DFT-r2SCAN predicts that cubic Cs2InGaBr6 in Fm-3m, No. 225 has a density of 4.35 g/cm³, an energy above competing phases of 65 meV/atom and a cohesive energy of 2.82 eV/atom.

r2SCAN+D4 predicts that monoclinic Bi3Ga2Te3Br9 in C2/m, No. 12 (spin polarisation off) has a density of 4.93 g/cm³.

DFT-r2SCAN gives CaBi3 in I4/mmm a density of 8.96 g/cm³, an energy above competing phases of 124 meV/atom, a cohesive energy of 2.58 eV/atom and a states at Fermi level of 0.63 per eV per atom.

r2SCAN+rVV10 gives tetragonal RbLaTiO4 in P4/nmm, No. 129 a density of 5.45 g/cm³, an energy above competing phases of -13 meV/atom and a cohesive energy of 6.35 eV/atom.

DFT-r2SCAN gives orthorhombic B8O11Cl2 in Cmc2_1, No. 36 a density of 2.93 g/cm³, an energy above competing phases of 41 meV/atom and a cohesive energy of 6.29 eV/atom.

DFT-r2SCAN gives orthorhombic Ba2NiAs2 in Ibam, No. 72 a density of 5.51 g/cm³, a cohesive energy of 3.85 eV/atom and a states at Fermi level of 0.72 per eV per atom.

DFT-r2SCAN predicts that hexagonal Sr2MnSiF2 in P6_3/mmc, No. 194 has a density of 3.92 g/cm³ and a cohesive energy of 4.41 eV/atom.

DFT-r2SCAN gives tetragonal BaCaAuBi in P4/nmm, No. 129 a density of 7.73 g/cm³, an energy above competing phases of 44 meV/atom and a cohesive energy of 3.43 eV/atom.

DFT-r2SCAN gives LiNbO2 in R-3m a density of 5.68 g/cm³, an energy above competing phases of 29 meV/atom and a cohesive energy of 6.00 eV/atom.

DFT-r2SCAN predicts that orthorhombic SrSn in Cmcm, No. 63 has a density of 4.91 g/cm³, an energy above competing phases of -89 meV/atom, a cohesive energy of 3.32 eV/atom and a states at Fermi level of 0.37 per eV per atom. Experimentally, SrSn (Cmcm) has a density of 5.02 g/cm³ (CrB type, X-ray diffraction).

DFT-r2SCAN gives monoclinic BaSn2S4 in C2, No. 5 a density of 4.15 g/cm³ and a cohesive energy of 3.95 eV/atom.

r2SCAN+rVV10 predicts that tetragonal Sr2MnOsO6 in P4/mnc, No. 128 has a density of 7.15 g/cm³, a cohesive energy of 5.69 eV/atom and a states at Fermi level of 0.094 per eV per atom.